PBEsol on HSE06 geometries gives a regular Si-Si bond with added S (charge 0; 1.5 Å into the Si from the interface; nearest its centre are S at 0.8 Å, Si at 1.8 Å and Si at 1.8 Å) in a stack of (001)Si/SiO2 structure (model no. 3) (remark: atoms' shifts narrowly missed their lab check; one small model of the interface) a defect-induced initial-state Si 2p CLS of a single atom at 3.5 Å from the centre of the defect of 0.41 eV, a defect-induced Si 2p core-level binding energy shift (initial-state approximation, single atom at 3.6 Å from the defect centre, lower-valued of 2 groups there) of -0.39 eV, an initial-state contribution to the defect-induced Si 2p binding-energy shift ΔE_B of an individual atom 3.6 Å from the defect center (algebraically higher of 2 distinct shifts at that distance) of 0.30 eV, a mean initial-state Si 2p core-level shift (CLS) in binding energy due to the defect for 4 atoms at 3.7 Å from its centre of 0.16 eV, a defect-induced initial-state O 1s CLS of a single atom at 3.8 Å from the centre of the defect of 0.18 eV and a defect-induced initial-state Si 2p CLS of a single atom at 3.9 Å from the centre of the defect of 0.16 eV. r²SCAN gives a Fe atom occupying an In lattice site in bixbyite diindium trioxide (in its lowest form at each charge) (remark: not checked against measurements) a relaxation volume ΔV_rel of the +1 charge state, Fermi energy at the valence band edge of -7.8 Å³ and a defect relaxation volume in charge state +1 at E_F = E_CBM of -2.4 Å³. r²SCAN predicts that an O atom (bonded to 2 In and 1 Zn; to 1 In, 1 Ga and 1 Zn without the defect; 2.45 Å from the defect) at an O vacancy holding two H (charge 0; as two H on metals; the missing O was bonded to 2 In, 1 Ga and 1 Zn; nearest metals In at 1.8 Å, Ga at 2.1 Å, Zn at 2.4 Å, In at 2.4 Å and In at 3.4 Å) in amorphous In-Ga-Zn oxide (In:Ga:Zn = 2:3:1) (remark: not checked against measurements; a learned potential made the glass; with the core hole its sign may differ) has an O 1s XPS binding energy shift (initial-state approximation) referenced to the mean of all O sites in the defect-free film of -0.62 eV and an O 1s BE shift (initial state only, same atom, defective minus pristine) of -0.17 eV. HSE06 (relaxed in HSE06) gives O_i in a-Ga-Zn-O (Ga:Zn = 1:2) (at a site where it rests at charge 0 as a peroxide ion, with O bonded to Zn at 1.92 Å, Zn at 2.08 Å, and O bonded to Ga at 1.88 Å, Zn at 2.03 Å, Fermi level at the conduction band minimum, against ½O2) (remark: a learned potential made the glass; not checked against measurements, and a related check on crystals missed; one site in one model) a defect formation energy E^f[X^q] for q = 0 of 0.93 eV and a defect formation energy E^f[X^q] for q = -1 of -0.28 eV.